First-principles data

unsupported (101) nanosheet comprising 6 cationic layers of t-HfO2 (P42/nmc), Nd one cation layer below the outermost, 2 Nd-for-Hf substitution and 1 missing O per 45 Å² cell, nothing adsorbed, axes of the 3.6 × 3.6 × 5.2 Å cell | one-shot HSE06 on r2SCAN+rVV10 orbitals and geometries (remark: the same calculation in r2SCAN+rVV10 missed its lab check; the doped film is only metastable; includes the doped film's leaving its phase with the dopants in the middle) | segregation energy from the film's middle (negative if favorable): 0.152 eV per Nd